DFT results

Q: What does r2SCAN with HSE06 band edges give for Ge-site As in orthorhombic BaGe$_{2}$O$_{5}$ [No. 64] (Wyckoff position 8f (0, 0.17, 0.82), at the chemical potential limit most favorable to the defect)?
A: The formation energy E$_{f}$ of the defect with charge +1 for a Fermi level at the top of the valence band is -1.49 eV and the formation energy E$_{f}$ of the defect with charge -1 for a Fermi level at the top of the valence band is 4.83 eV.

Task: estimate the HSE06 hybrid DFT result for the (101) surface plane of tetragonal Zr$_{2}$Pt$_{2}$GaBi [No. 122] (outermost layer half a layer of Pt, subsurface ZrBi, from the bulk band edges).
Answer: ionization potential 4.4 eV

Task: estimate the r2SCAN meta-GGA result for the (110) surface plane of cubic TiAuIn [No. 216] (outermost layer TiAuIn, subsurface TiAuIn, from the bulk band edges).
Answer: ionization potential 4.6 eV

Task: estimate the r2SCAN meta-GGA result for a random mixed crystal of Zr$_{1.333}$Nb$_{4.667}$Ni$_{16}$Ge$_{7}$ [No. 225].
Answer: mixing energy per atom (ΔE$_{mix}$) -0.7 meV per atom, regular-solution interaction parameter -0.018 eV per shared site, mass density 8.97 g/cm³ and deviation from Vegard's law, (V − V$_{Vegard}$)/V$_{Vegard}$ 0.0 %

Q: What does HSE06 hybrid DFT give for As-site C in rhombohedral CuGeAsS [No. 160]?
A: The (0/−1) acceptor level above the valence band is 0.07 eV and the (0/−1) acceptor level below the conduction band is 0.32 eV.

Task: estimate the r2SCAN with HSE06 band edges result for Ba-site La in monoclinic BaSc$_{2}$Si$_{3}$O$_{10}$ [No. 11].
Answer: PL FWHM (300 K, hole capture, initial charge 0) 0.67 eV

Task: estimate the r2SCAN+rVV10 result for the (01-12) surface of Ba3Al3P5 [R-3c] (ending in Al over P and Ba, from the bulk band edges).
Answer: EA 2.5 eV

Task: estimate the r2SCAN with HSE06 band edges result for H at an interstitial site in orthorhombic CaNb$_{2}$O$_{4}$ [No. 57].
Answer: (+1/−1) transition level above the valence band 0.67 eV and (+1/−1) transition level below the conduction band 1.41 eV

Q: What does r2SCAN meta-GGA give for Mn in dilute solid solution in monoclinic Y$_{5}$Ru$_{2}$ [No. 15] (remark: it replaces Y; with a chemical potential of -0.26 eV for the replaced atom)?
A: The E$_{sol}$ relative to the pure solute element is 0.54 eV.

Q: What does r2SCAN with HSE06 band edges give for O-site F in monoclinic LiTa$_{3}$O$_{8}$ [No. 15] (Wyckoff position 8f (0.15, 0.05, 0.06), at the chemical potential limit most favorable to the defect) (remark: further charges may be stable)?
A: The formation energy (E$_{F}$ = E$_{g}$/2) is -1.33 eV.

Q: What does r2SCAN with HSE06 band edges give for N on S's site in Dy2OS2 [P21/c] (site 4e at 0.42 0.22 0.47, in the growth that favours it most)?
A: The formation energy (E$_{F}$ = E$_{g}$/2) is 1.90 eV.

Task: estimate the r2SCAN meta-GGA result for a neutral Te vacancy in BiGaTeO6 [P312] (Te-rich).
Answer: ΔM$_{net}$ 0.0 Bohr magnetons

Task: estimate the r2SCAN meta-GGA result for the (11-20) surface plane of wurtzite GaAs (outermost layer GaAs, subsurface GaAs, from the bulk band edges).
Answer: ionization potential 5.0 eV
In experiments on GaAs (F-43m), the ionisation energy is 5.5 eV (photoemission threshold).

Q: What does DD-RSH-CAM give for a Pr-on-Na antisite defect in tetragonal NaPrO$_{2}$ [No. 141] (remark: further charges may be stable; 4f levels left out)?
A: The (+2/+1) double donor level above the valence band is 5.57 eV, the (+2/+1) double donor level below the conduction band is 0.73 eV, the (+1/0) donor level above the valence band is 5.82 eV and the (+1/0) donor level below the conduction band is 0.48 eV.

Q: What does r2SCAN with HSE06 band edges give for interstitial H in YZnAsO [P4/nmm]?
A: The (+1/−1) transition level above the valence band is 0.58 eV and the (+1/−1) transition level below the conduction band is 1.22 eV.

Task: estimate the r2SCAN with HSE06 band edges result for a Zn-on-Sr antisite defect in tetragonal SrZnAsF [No. 129].
Answer: zero-phonon line energy E$_{ZPL}$ for capture of a hole by the defect with charge -1 0.90 eV, reorganisation energy λ for hole capture by a centre of charge -1 0.37 eV, mean energy of the phonons coupled to hole capture by a centre of charge -1 18 meV, S (Huang–Rhys, lower bound) for h⁺ capture at q = -1 20.8, classical hole capture barrier (q = -1) 0.19 eV and vertical emission energy for radiative hole capture by the -1 state 0.53 eV

Task: estimate the HSE06 hybrid DFT result for trigonal Bi$_{2}$Sn$_{2}$Te$_{5}$ [No. 164].
Answer: calculated E$_{g}$ (1L) 0.30 eV

Task: estimate the r2SCAN+rVV10 with HSE06 band edges result for a native Br interstitial in tetragonal ZnBr$_{2}$ [No. 142].
Answer: emission FWHM at 300 K for electron capture in charge state 0 0.61 eV

Task: estimate the r2SCAN meta-GGA result for the (001) surface plane of orthorhombic YAgHfS$_{4}$ [No. 74] (outermost layer Hf$_{2}$S$_{4}$, subsurface Ag and, on the other side, outermost layer Ag, subsurface 2 S).
Answer: mean specific surface energy 0.58 J/m^2, occupied surface-state level above the bulk VBM 0.45 eV and directionally averaged mean tensile surface stress f 0.6 N/m

Task: estimate the r2SCAN+rVV10 result for tetragonal Sr$_{2}$RhIrSi$_{2}$ [No. 115].
Answer: N(E$_{F}$) including spin-orbit coupling 0.43 per eV per atom

Q: What does r2SCAN+rVV10 give for the (001) surface plane of orthorhombic CuBi [No. 51] (outermost layer Bi, subsurface Bi and Cu)?
A: The outward displacement of the outermost Bi atoms relative to the slab centre is -0.02 Å.

Q: What does r2SCAN meta-GGA give for the (103) surface of TbRh2Si2 [I4/mmm] (ending in Rh over Si)?
A: The outward displacement of the outermost Rh atoms relative to the slab centre is -0.23 Å.

Task: estimate the r2SCAN with HSE06 band edges result for an O vacancy in triclinic Lu$_{4}$Hf$_{3}$O$_{12}$ [No. 2] (2i, frac. coords. 0.17 0.43 0.57, growth conditions minimizing the defect's E$_{form}$) (remark: further charges may be stable).
Answer: formation energy E$_{f}$ of the defect with charge +2 for a Fermi level at the top of the valence band -6.90 eV, formation energy E$_{f}$ of the defect with charge +1 for a Fermi level at the top of the valence band -3.10 eV and formation energy E$_{f}$ of the defect with charge 0 for a Fermi level at the top of the valence band 1.04 eV

Q: What does r2SCAN+rVV10 with HSE06 band edges give for S-site N in monoclinic Tl$_{3}$Cu$_{3}$Ta$_{2}$S$_{8}$ [No. 5] (Wyckoff 4c, x = 0.17, y = 1.0, z = 0.93) (remark: further charges may be stable)?
A: The ZPL of the conduction-band-to-defect transition (initial charge state 0) is 2.19 eV, the reorganisation energy λ for electron capture by a centre of charge 0 is 0.41 eV, the average phonon energy ⟨ħω⟩ for electron trapping at a defect of charge 0 is 27 meV, the classical barrier for electron capture by multiphonon emission at a center of charge 0 is 1.96 eV, the emission maximum assuming radiative electron capture by a center of charge 0 is 1.78 eV and the emission FWHM at 300 K for electron capture in charge state 0 is 0.36 eV.

Task: estimate the HSE06 hybrid DFT result for the S-vacancy pair ($\mathrm{S_{O}}$–$\mathrm{V_{Hf}}$) in m-HfO$_{2}$ (remark: the host may rearrange around S_O–v_Hf(+4); S_O–v_Hf can rearrange into a lower defect).
Answer: total magnetic moment in charge state +4 0 Bohr magnetons

Task: estimate the r2SCAN with HSE06 band edges result for a Ga vacancy in cubic ordered Ga$_{0.75}$Al$_{0.25}$P [No. 215] (at the defect's most favorable μ limit).
Answer: formation energy E$_{f}$ of the defect with charge +3 for a Fermi level at the top of the valence band 1.70 eV, formation energy E$_{f}$ of the defect with charge +2 for a Fermi level at the top of the valence band 2.37 eV, formation energy E$_{f}$ of the defect with charge +1 for a Fermi level at the top of the valence band 2.75 eV, formation energy E$_{f}$ of the defect with charge 0 for a Fermi level at the top of the valence band 3.98 eV, formation energy E$_{f}$ of the defect with charge -1 for a Fermi level at the top of the valence band 4.43 eV and formation energy E$_{f}$ of the defect with charge -2 for a Fermi level at the top of the valence band 5.52 eV

Q: What does r2SCAN+rVV10 give for the (11-20) surface plane of CuPt-ordered InAs$_{0.5}$P$_{0.5}$ [No. 160] (outermost layer In$_{2}$AsP, subsurface In$_{2}$AsP, from the bulk band edges)?
A: The ionization potential is 5.2 eV.

Task: estimate the r2SCAN with HSE06 band edges result for Pr vacancy in Pr2O2Te [I4/mmm] (in the growth that favours it most) (remark: further charges may be stable).
Answer: formation energy E$_{f}$ of the defect with charge -2 for a Fermi level at the top of the valence band 4.45 eV and formation energy E$_{f}$ of the defect with charge -3 for a Fermi level at the top of the valence band 5.02 eV

Q: What does HSE06 hybrid DFT give for Cl on O's site in hexagonal Li2O2 [P63/mmc]?
A: The (+1/0) donor level above the valence band is 0.98 eV, the (+1/0) donor level below the conduction band is 3.46 eV, the (0/−1) acceptor level above the valence band is 2.16 eV and the (0/−1) acceptor level below the conduction band is 2.28 eV.

Task: estimate the r2SCAN+rVV10 result for trigonal Sr$_{2}$Ni$_{3}$ [No. 164].
Answer: NN Ni–Ni separation 2.37 Å and minimum Sr–Ni interatomic distance 2.74 Å

Task: estimate the HSE06 hybrid DFT result for the Y-H pair ($\mathrm{Y_{Ca}}$–$\mathrm{H_{i}}$) in fluorite CaF$_{2}$ (remark: the host may rearrange around Y_Ca–H_i(-1)).
Answer: E$_{bind}$ for $\mathrm{Y_{Ca}}^{0}$ + $\mathrm{H_{i}}^{-1}$ → ($\mathrm{Y_{Ca}}$–$\mathrm{H_{i}}$)$^{-1}$ (positive = bound) 0.62 eV

Q: What does DD-RSH-CAM give for a Cu vacancy in hexagonal La$_{3}$CuGeSe$_{7}$ [No. 173] (remark: further charges may be stable)?
A: The (+1/0) donor level above the valence band is 0.28 eV, the (+1/0) donor level below the conduction band is 2.16 eV, the (0/−1) acceptor level above the valence band is 0.38 eV and the (0/−1) acceptor level below the conduction band is 2.06 eV.